First-principles data

1. W2CoB2 (Immm): PBEsol average DOS within approximately ±0.2 eV of the Fermi level 0.476 states/eV per atom
2. Co4Cu (Immm), (001) surface, 12.2 Å film: PBE average DOS within approximately ±0.2 eV of the Fermi level 1.018 states/eV per atom, spin polarization ratio near the Fermi energy -72.34 %, largest on-site spin moment 1.808 Bohr magnetons
3. Fe2Co2Ni (C2/m), (001) surface, 10.9 Å film: PBE average DOS within approximately ±0.2 eV of the Fermi level 1.109 states/eV per atom, spin polarization ratio near the Fermi energy -69.11 %, largest on-site spin moment 2.888 Bohr magnetons
4. PtAl, film with its surfaces parallel to the (110) planes, about 13 Å thick, with germanium in place of the outermost aluminum: PBE average DOS within approximately ±0.2 eV of the Fermi level 0.397 states/eV per atom
5. monoclinic CoGe (C2/m): BLYP average DOS within approximately ±0.2 eV of the Fermi level 0.558 states/eV per atom
6. InSb (Pmmn): LDA average DOS within approximately ±0.2 eV of the Fermi level 0.394 states/eV per atom, average Fermi velocity 11.74 10⁵ m/s
7. Ac, film with its surfaces parallel to the (110) planes, about 10 Å thick, with lead in place of the outermost actinium: rev-vdW-DF2 (remark: doubtful) average DOS within approximately ±0.2 eV of the Fermi level 1.364 states/eV per atom
8. ω-Ti, (11-20) face, film thickness 4.5 Å: PBE average DOS within approximately ±0.2 eV of the Fermi level 2.139 states/eV per atom
9. D023 ZrAl3 (I4/mmm), (100) face, film thickness 8.0 Å: PBEsol average DOS within approximately ±0.2 eV of the Fermi level 0.540 states/eV per atom
10. TaPtAs2Br2 (Pm), freestanding sheet, 1-layer-thick film: LDA average DOS within approximately ±0.2 eV of the Fermi level 0.489 states/eV per atom
11. theta-Al2Cu, (100) face, film thickness 12.1 Å: PBE (remark: doubtful) average DOS within approximately ±0.2 eV of the Fermi level 0.375 states/eV per atom
12. Fe5Co2 (C2/m), (110) face, film thickness 3.8 Å: PBEsol (remark: doubtful) average DOS within approximately ±0.2 eV of the Fermi level 1.005 states/eV per atom
13. MoCo2B4 (Immm), (001) surface, 12.3 Å film: r²SCAN average DOS within approximately ±0.2 eV of the Fermi level 0.363 states/eV per atom
14. fluorite-type CoSi2, (110) face, film thickness 5.6 Å: LDA average DOS within approximately ±0.2 eV of the Fermi level 0.483 states/eV per atom
15. BaFe2PAs (I4mm), (100) surface, 5.8 Å film: PBE (remark: doubtful) average DOS within approximately ±0.2 eV of the Fermi level 1.235 states/eV per atom
16. Sn4As3 (R-3m), (10-11) face, film thickness 10.7 Å: PBE (remark: doubtful) average DOS within approximately ±0.2 eV of the Fermi level 0.364 states/eV per atom
17. LaB12 (Fm-3m), (001) face, film thickness 7.6 Å: PBE+rVV10L average DOS within approximately ±0.2 eV of the Fermi level 0.418 states/eV per atom
18. B2 WMo: r²SCAN average DOS within approximately ±0.2 eV of the Fermi level 0.479 states/eV per atom, average Fermi velocity 6.603 10⁵ m/s
19. HfNbC2 (P4/mmm): PBEsol average DOS within approximately ±0.2 eV of the Fermi level 0.297 states/eV per atom, average Fermi velocity 7.045 10⁵ m/s
20. In (I4/mmm), (101) face, film thickness 16.6 Å: PBE average DOS within approximately ±0.2 eV of the Fermi level 0.507 states/eV per atom
21. AgCoAl (I4mm), (110) face, film thickness 6.1 Å: PBE average DOS within approximately ±0.2 eV of the Fermi level 0.947 states/eV per atom
22. IrCuAl2 (Cmme), (110) face, film thickness 10.8 Å: PBE+rVV10L average DOS within approximately ±0.2 eV of the Fermi level 0.317 states/eV per atom
23. SiTe2 (P-3m1), freestanding sheet, 5-layer slab: LDA (VWN) average DOS within approximately ±0.2 eV of the Fermi level 0.488 states/eV per atom
24. Cr2Tl (I4/mmm): PBE average DOS within approximately ±0.2 eV of the Fermi level 0.917 states/eV per atom, average Fermi velocity 2.997 10⁵ m/s